First-principles data

Calculations on In3GaSe3S (space group Cm) with MACE-MPA-0+D3(BJ) (machine-learned potential) yield a Hill-averaged shear modulus GH of 15.89 GPa, a Young's modulus E in the Hill approximation of 39.99 GPa and a Hill-averaged Poisson ratio of 0.258.

With MACE-MPA-0 (machine-learned potential), we obtain for VPd7Ge2 (space group I4/mmm) a Hill-averaged shear modulus GH of 51.17 GPa, a Young's modulus E in the Hill approximation of 136.8 GPa, a C11 of 195.5 GPa, a C12 of 118.6 GPa, a C13 of 114.7 GPa and a C33 of 171.3 GPa.

Calculations on Cr2NbVO8 (space group Pmmm) with PET-OMat-S (machine-learned potential) yield a Hill-averaged shear modulus GH of 80.92 GPa, a Young's modulus E in the Hill approximation of 213.6 GPa, a Hill-averaged Poisson ratio of 0.320, an aggregate compressional wave velocity VP of 7.989 km s⁻¹, a shear sound speed (polycrystalline) of 4.112 km s⁻¹ and a Debye temperature derived from elastic moduli of 618.9 K.

With PET-OMat-S+D3(BJ) (machine-learned potential), we obtain for As₃Hg₄P₅ (space group P1) a Hill-averaged shear modulus GH of 22.08 GPa, a Young's modulus E in the Hill approximation of 58.21 GPa, a Hill-averaged Poisson ratio of 0.318, an aggregate compressional wave velocity VP of 3.531 km s⁻¹, a shear sound speed (polycrystalline) of 1.823 km s⁻¹ and a Debye temperature derived from elastic moduli of 208.9 K.

Calculations on MgCd3S4 (space group R-3m) with SevenNet-l3i5 (machine-learned potential) yield a Hill-averaged shear modulus GH of 30.35 GPa, a Young's modulus E in the Hill approximation of 79.88 GPa, a C11 of 114.7 GPa, a C12 of 50.88 GPa, a C13 of 50.50 GPa and a C33 of 117.7 GPa.

With r2SCAN meta-GGA, we obtain for Ca2TeF2 (space group P-3m1) a Hill-averaged shear modulus GH of 28.35 GPa, a Young's modulus E in the Hill approximation of 72.02 GPa, a C11 of 74.30 GPa, a C12 of 30.03 GPa and a C13 of 39.71 GPa.

Calculations on BePRb (space group P6₃/mmc) with r2SCAN meta-GGA yield a Hill-averaged shear modulus GH of 35.61 GPa, a Young's modulus E in the Hill approximation of 85.18 GPa, a C11 of 126.3 GPa, a C12 of 27.55 GPa and a C13 of 8.53 GPa.

With PET-MAD-S 1.6+D3(BJ) (machine-learned potential), we obtain for Cd₃Mg₂SSe₄ (space group Imm2) a Hill-averaged shear modulus GH of 15.97 GPa, a Young's modulus E in the Hill approximation of 43.48 GPa, a Hill-averaged Poisson ratio of 0.362, an aggregate compressional wave velocity VP of 4.011 km s⁻¹, a shear sound speed (polycrystalline) of 1.867 km s⁻¹ and a Debye temperature derived from elastic moduli of 209.7 K.

Calculations on rock-salt neptunium mononitride with r2SCAN meta-GGA (remark: doubtful) yield a Hill-averaged shear modulus GH of 46.09 GPa, a Young's modulus E in the Hill approximation of 127.0 GPa, a C11 of 307.6 GPa, a C12 of 104.9 GPa, a C44 of 25.46 GPa and a Hill-averaged Poisson ratio of 0.377.

Calculations on GaIn₅P₄Sb₂ (space group Pm) with PET-OMAD-S (machine-learned potential) yield a Hill-averaged shear modulus GH of 25.52 GPa, a Young's modulus E in the Hill approximation of 66.52 GPa, a Hill-averaged Poisson ratio of 0.303, a HV (empirical estimate) of 3.854 GPa, an aggregate compressional wave velocity VP of 4.197 km s⁻¹ and a shear sound speed (polycrystalline) of 2.230 km s⁻¹.

With SevenNet-0 (machine-learned potential), we obtain for As₄SiSnZn₂ (space group Ama2) a Hill-averaged shear modulus GH of 13.95 GPa, a Young's modulus E in the Hill approximation of 38.41 GPa, a Hill-averaged Poisson ratio of 0.377, an aggregate compressional wave velocity VP of 3.800 km s⁻¹, a shear sound speed (polycrystalline) of 1.689 km s⁻¹ and a Debye temperature derived from elastic moduli of 195.3 K.

With SevenNet-0 (machine-learned potential), we obtain for Co₈IrRh (space group P3m1) a Hill-averaged shear modulus GH of 72.40 GPa, a Young's modulus E in the Hill approximation of 196.9 GPa, a C11 of 358.5 GPa, a C12 of 228.0 GPa, a C13 of 143.3 GPa and a C33 of 368.9 GPa.

With PET-OMat-S (machine-learned potential), we obtain for MnPtPdNi5 (space group P4/mmm) a Hill-averaged shear modulus GH of 80.51 GPa, a Young's modulus E in the Hill approximation of 210.4 GPa, a C11 of 260.6 GPa, a C12 of 147.8 GPa, a C13 of 149.9 GPa and a C33 of 223.5 GPa.

With SevenNet-l3i5 (machine-learned potential), we obtain for Al₂CSr₄ (space group I4₁/amd) a Hill-averaged shear modulus GH of 21.11 GPa, a Young's modulus E in the Hill approximation of 52.35 GPa, a C11 of 61.02 GPa, a C12 of 16.98 GPa, a C13 of 23.00 GPa and a C33 of 54.02 GPa.

With PET-OMat-S (machine-learned potential), we obtain for Rh4Cu2In2BC (space group I4/mmm) a Hill-averaged shear modulus GH of 51.67 GPa, a Young's modulus E in the Hill approximation of 141.0 GPa, a C11 of 312.8 GPa, a C12 of 142.8 GPa, a C13 of 103.4 GPa and a C33 of 252.2 GPa.

Calculations on MoNiTi₂ (space group P4/mmm) (on the lattice of Ti2MoPd) with EAM (force field) yield a Hill-averaged shear modulus GH of 48.73 GPa, a Young's modulus E in the Hill approximation of 127.1 GPa, a C11 of 166.6 GPa, a C12 of 85.67 GPa, a C13 of 89.42 GPa and a C33 of 122.4 GPa.